| Compound | Symmetry | System | Theory | Remark | Result |
|---|---|---|---|---|---|
| Pd<sub>2</sub>CoFeP<sub>2</sub> | P-4m2, #115 | Ag on the Pd site (Ag<sub>Pd</sub>), on 1 of 8 sublattice sites | HSE06 | - | density of states within about 0.4 eV of the Fermi level 0.289 states/eV per atom |
| AuNiPdTi | I-4m2, #119 | - | HSE06 | - | calculated band gap 0.00 eV |
| SnCoNa<sub>2</sub>O<sub>4</sub> | P2/m, #10 | - | r²SCAN+rVV10 | - | largest spin moment on one atom 2.632 μB |
| ZnCd<sub>2</sub>S<sub>2</sub>Te | Imm2, #44 | (100)-oriented surface, film thickness 6.2 Å | HSE06 | doubtful: the cells may differ in a second way, such as a distortion that only some of them made, so their differences needn't come from the stated change | surface energy 0.32 J/m² |
| CdAg<sub>2</sub>GeSeTe<sub>3</sub> | Cm, #8 | (010)-oriented surface, film thickness 4.4 Å | HSE06 | - | mean distance to the nearest neighbour 2.571 Å; distance between the film's outermost nuclei 4.183 Å; shortest distance between two atoms 2.399 Å |
| CsPbBr3 | Cmcm | (100) surface, 4.5 Å film | PBEsol | - | surface energy 0.13 J/m² |
| Cu<sub>2</sub>Ag<sub>3</sub> | P4/mmm, #123 | (110)-oriented surface, film thickness 8.0 Å | PET-OMat-S (machine-learned potential) | - | surface energy 0.96 J/m² |
| Al<sub>4</sub>CuPt | C2/m, #12 | - | r2SCAN | - | density of states within about 0.4 eV of the Fermi level 0.328 states/eV per atom |
| Ti<sub>5</sub>BaO<sub>11</sub> | P2<sub>1</sub>/c, #14 | neutral vacancy on the O sublattice (V<sub>O</sub>) (site 11 of 11), 68-atom host supercell | DD-PBE0 | - | calculated widest gap near the Fermi level 2.753 eV; calculated gap between filled and empty levels 1.381 eV |
| UOF<sub>4</sub> | R3m, #160 | neutral vacancy on the O sublattice (V<sub>O</sub>), 36-atom host supercell | HSE06 | doubtful | calculated widest gap near the Fermi level 2.545 eV |
| Co<sub>2</sub>CaSiGe | I4mm, #107 | neutral N interstitial (N<sub>i</sub>), 25-atom host supercell | LDA | - | density of states within about 0.4 eV of the Fermi level 0.550 states/eV per atom |
| Ta<sub>4</sub>SrO<sub>11</sub> | P6<sub>3</sub>22, #182 | Si on the O site (Si<sub>O</sub>) (site 3 of 3), on 1 of 22 sublattice sites | r²SCAN+D3(BJ)-ATM | - | substitution energy 8.47 eV |
| PbBa<sub>2</sub>F<sub>6</sub> | Immm, #71 | (100)-oriented surface, film thickness 6.4 Å | HSE06 | - | electron affinity 0.66 eV |
| AuSrSbSe<sub>3</sub> | P2<sub>1</sub>/m, #11 | neutral vacancy on the Sb sublattice (V<sub>Sb</sub>), 24-atom host supercell | HSEsol | - | density of states within about 0.4 eV of the Fermi level 0.236 states/eV per atom |
| GaIn<sub>3</sub>Mg<sub>4</sub> | P4/mmm, #123 | (110)-oriented surface, film thickness 6.8 Å | PBEsol | - | work function 3.98 eV |
| CrTi<sub>4</sub>C<sub>2</sub>N<sub>3</sub> | R3m, #160 | - | r2SCAN | - | density of states within about 0.4 eV of the Fermi level 0.269 states/eV per atom; spin polarisation near the Fermi level -16.94 %; largest spin moment on one atom 2.415 μB |
| KCuFCl2 | I4/mcm | (100) surface, 3.5 Å film | r2SCAN | doubtful | density of states within about 0.2 eV of the Fermi level 0.256 states/eV per atom |
| SnPb<sub>6</sub>S<sub>3</sub>Se<sub>4</sub> | P1, #1 | - | HSE06 | - | calculated widest gap near the Fermi level 0.478 eV; calculated gap between filled and empty levels 0.478 eV |
| MoWV<sub>2</sub>S<sub>8</sub> | P3m1, #156 | neutral interstitial vanadium, 36-atom host supercell | PBEsol+DMFT | - | largest lasting moment of a d shell in the paramagnet 2.380 μB; largest instantaneous moment of a d shell 2.719 μB |
| IrTaGe | Pnma, #62 | - | PET-OMat-S (machine-learned potential) | - | energy of formation -0.44 eV per atom |
| CaMnRuGe2 | I-4m2 | (100) surface, 6.0 Å film | HSE06 | - | net moment 0.69 μB per atom |
| Zn<sub>3</sub>MnTe<sub>4</sub> | P-42m, #111 | Bi on the Te site (Bi<sub>Te</sub>), on 1 of 16 sublattice sites | LDA | - | net spin moment of the cell 0.996 μB; largest spin moment on one atom 4.558 μB |
| ZnSi3O7 | Cc | neutral Zn vacancy, 44-atom cell | HSE06 | doubtful: the moment doesn't fit the electron count, so bands are partly filled on this k-mesh | calculated widest gap near the Fermi level 3.684 eV; calculated gap between filled and empty levels 0.000 eV; net spin moment of the cell 0.989 μB; largest spin moment on one atom 0.715 μB |
| SnPd<sub>8</sub> | I4/mmm, #139 | (110)-oriented surface, film thickness 17.6 Å | PBEsol | - | density of states within about 0.2 eV of the Fermi level 1.116 states/eV per atom |